Si substituting for Mo at the Σ3 (111)[1-10] symmetric tilt grain boundary in bcc Mo, one Si atom per 0.17 nm² of boundary, pulled along its normal at 0 K with the lateral lattice held, 30-site bicrystal 4.5 Å across at its narrowest with boundaries 14 Å apart by RPBE (remark: not checked against measurements) => change in the ideal tensile strength from the clean boundary's -22.5 %
(100)-oriented Si₀.₅Ge₀.₅ in the 2×1 dimer reconstruction with one chemisorbed H at every dimer atom, C atom (in C2H5O2; bonded to H, 2 O and C) of reacted acetic acid (turned into C2H5O2 (with H from the slab, on Si)), coverage 0.82 per nm² by HSE06 ΔSCF on r²SCAN+rVV10 geometries (remark: one random arrangement of the alloy; other products may be lower) => core-level C 1s binding energy (from the vacuum level of the adsorbate-free surface, calibrated to one measured line) 292.65 eV
Ta(NMe2)5 adsorbed on θ-TaN(0001), with a full layer of NH in the places of the next N, coverage 1.12 per nm², intact by r²SCAN+rVV10 (remark: an idealized termination) => shortest nonbonded distance from adsorbate C to surface H 2.48 Å, largest change in Ta-N bond length on adsorption 0.010 Å
methylated a-SiO₂ representing SiOCH, with surface densities of 2.8 nm⁻² for Si-CH₃ and 1.4 nm⁻² for OH, reaction O-H* + Ru(PhEt)(Et-chd) → O-Ru(PhEt)(Et-chd·H)* (Ru(PhEt)(Et-chd) = (1-ethyl-1,4-cyclohexadiene)(ethylbenzene)ruthenium), 1.45 nm² cell, gas at 10 Pa by transition-state theory on ωB97M-V//r²SCAN+rVV10 (remark: r2SCAN+rVV10 missed its lab check on sticking probabilities; a lower path may exist; one patch of a glass that a learned potential made; the product can fall back, so it assumes a further step that takes 1 s; the slab may have a lower form; with estimated vibrations) => log10 of the net rate per site in s⁻¹, ignoring competing reactions (150 °C) -10.0, log10 of the net rate per site in s⁻¹, ignoring competing reactions (250 °C) -11.1, log10 of the net rate per site in s⁻¹, ignoring competing reactions (350 °C) -12.0, log10 of the net rate per site in s⁻¹, ignoring competing reactions (450 °C) -12.5
an interstitial N2 molecule in amorphous In-Ga-Zn oxide (In:Ga:Zn = 1:4:1), charge 0, as an N2 molecule, with N bonded to no metal, and N bonded to no metal by r²SCAN (remark: a learned potential made the glass) => N-N bond length 1.095 Å, highest harmonic wavenumber of the defect's atoms, with the host held 2368 cm-1, mean Bader charge of that N -0.07 e
zinc blende aluminum arsenide (space group F-43m, no. 216), Zr at the Al position by r²SCAN with HSE06 band edges + a polaron self-interaction correction (remark: this method missed its lab check on levels) => zero phonon line (hole capture at charge 0) 1.45 eV, relaxation energy (hole capture at charge 0) 0.12 eV, emission width at 300 K (hole capture at charge 0) 0.19 eV
perovskite-phase BaTiO₃, (001) film clamped to the lattice of SrMoO3, space group Cm, pseudocubic axes a ≤ b by GGA-PBEsol (remark: the same calculation in r2SCAN+rVV10 missed its lab check; the cell is polar, so this may be a frozen ferroelectric's response; r2SCAN+rVV10 missed a lab check of how strain shifts anatase's soft mode) => soft-mode frequency along a 124 cm-1, soft-mode frequency along b 124 cm-1, soft-mode frequency along c 147 cm-1, soft-mode share of the ionic permittivity along a 0.60, soft-mode share of the ionic permittivity along b 0.60, soft-mode share of the ionic permittivity along c 0.22
gas-phase electron-impact dissociative ionization NbCl₅(NH₃) + e⁻ → Cl⁺ + NbCl₄(NH₃) + 2e⁻ by r²SCAN-D4//ωB97X-D3(BJ) (remark: not checked against measurements) => thermochemical threshold energy at 0 K 16.24 eV
tungsten disilicide (WSi₂) (space group I4/mmm, no. 139), C11b structure, in hydrostatic tension by GGA-PBEsol => hydrostatic tensile stress (at 0.8% mean linear strain) 5.25 GPa, hydrostatic tensile stress (at 2% mean linear strain) 12.1 GPa, hydrostatic tensile stress (at 4% mean linear strain) 21.0 GPa, hydrostatic tensile stress (at 6% mean linear strain) 27.4 GPa, hydrostatic tensile stress (at 8% mean linear strain) 31.7 GPa
H interstitial near the amorphous Al₂O₃/amorphous In₃GaZn₂O₈ interface, 0.5 Å into the amorphous In3GaZn2O8 from interface 1, bonded to 1 O at charge +1, bonded to 1 In + 1 Zn at charge -1 by HSE (remark: one site in one model; one charge is only metastable; its depth differs with its charge; this method missed its lab check; includes rebonding) => mass-weighted displacement ΔQ between the charge states (+1/0) 8.7 amu^½ Å
aqueous-phase complexation reaction Sn(OH)₄(H₂O)₂ + C₂H₅NO₂ ⇌ Sn(C₂H₄NO₂)(OH)₃(H₂O) + 2 H₂O, ligand, in any protonation state: glycinate by DLPNO-CCSD(T)/CBS//B3LYP-D4 plus ωB97M-V/SMD solvation with no outer waters (remark: not checked against measurements, and ωB97M-V/SMD's mean absolute error on binding constants is 8.1 log units) => log10 of the equilibrium constant at 25 °C 9.3
Ru (0001), bare, H2O adsorbed on a full inhibitor layer of HCOOH (bound by HCOOH → CHO2* + ½ H2; 7.6 per nm²), 1.57 nm² cell by transition-state theory on optB88-vdW//r²SCAN+rVV10 (remark: r2SCAN+rVV10 missed its lab check on layers' densities and losses) => Arrhenius activation energy of molecular desorption (250 °C) 0.73 eV, log10 of the rate constant of molecular desorption in s⁻¹ (150 °C) 8.6, log10 of the rate constant of molecular desorption in s⁻¹ (250 °C) 10.3, log10 of the rate constant of molecular desorption in s⁻¹ (350 °C) 11.4, log10 of the rate constant of molecular desorption in s⁻¹ (450 °C) 12.2
amorphous 4:2:3 indium-gallium-zinc oxide, O atom (of a hydroxyl; neighbours Zn at 2.02 Å (which has 4 O), In at 2.29 Å (6 O), Zn at 2.32 Å (5 O); H at 0.970 Å; 0.97 Å from the defect) at interstitial H (charge +1; as a hydroxyl; nearest metals Zn at 2.3 Å, Zn at 2.6 Å, Zn at 2.7 Å, In at 2.8 Å and In at 2.8 Å) by LAK ΔSCF on r²SCAN geometries (remark: a learned potential made the glass; without the cell's charged background, about 0.2 eV higher per unit of positive charge) => core-level O 1s binding-energy shift (relative to its element's mean in the defect-free film) 1.93 eV
an O vacancy holding one H in amorphous In-Ga-Sn oxide (In:Ga:Sn = 4:1:1), charge +1, with H bonded to Ga at 1.66 Å, In at 2.13 Å, and 2.74 Å from the nearest O by r²SCAN (remark: a learned potential made the glass; this method's wavenumbers just missed their lab check) => highest harmonic wavenumber of H 1489 cm-1, Bader charge of H -0.45 e
sinoite (disilicon dinitride oxide), Cr at the Si position, with the pure elements as reservoirs by HSE (remark: a hybrid suits this metal reservoir poorly; not checked against measurements) => formation energy with Fermi level in mid gap 3.25 eV, most stable charge with Fermi level in mid gap 0.00 e, formation energy with Fermi level at valence band top (charge +1) 2.46 eV, formation energy with Fermi level at valence band top (charge 0) 3.25 eV, formation energy with Fermi level at valence band top (charge -1) 6.55 eV, formation energy with Fermi level at valence band top (charge -2) 11.64 eV
3.8 HF/nm² adsorbed on hydroxylated monoclinic HfO₂(001) with an initial bridging-OH coverage of 7.6 nm⁻², removal of one surface atom as HfF4(g), 1.05 nm² cell by HSE06//r²SCAN+rVV10 (remark: not checked against measurements; an upper bound) => removal energy (at the easiest site found, with any ligands taken from the surface) 5.17 eV